First-principles data

C2H5 adsorbed on Ru(0001) precovered with 1.3 PhEt per nm², 1.59 nm² cell, PhEt: ethylbenzene | r²SCAN+rVV10//rev-vdW-DF2 (remark: the same calculation in rev-vdW-DF2 missed its lab check on clean surfaces; the clean surface's cell may differ in width) | adsorption energy difference from the bare surface (positive if weaker): 0.22 eV